DFT results

F8Ge2Hf (C2/m) by r2SCAN+rVV10 -> band-gap shift per unit pressure -89.0 meV/GPa, calculated band gap volume deformation potential 2.16 eV, calculated rate of change of the minimum vertical gap with the natural logarithm of volume 3.09 eV, bulk modulus (K) 24.3 GPa
Al8SbAs7 (F-43m) by r2SCAN -> band-gap shift per unit pressure -20.7 meV/GPa, calculated band gap volume deformation potential 1.49 eV, bulk modulus (K) 72.3 GPa
Ba3Al2F12 (Pnnm) by r2SCAN -> band-gap shift per unit pressure 75.2 meV/GPa, calculated band gap volume deformation potential -4.93 eV, calculated rate of change of the minimum vertical gap with the natural logarithm of volume -4.93 eV, bulk modulus (K) 65.6 GPa
Ag3P6Si3Sn2 (I-43m) by r2SCAN -> band-gap shift per unit pressure -30.5 meV/GPa, calculated band gap volume deformation potential 2.32 eV, calculated rate of change of the minimum vertical gap with the natural logarithm of volume 2.60 eV, bulk modulus (K) 76.2 GPa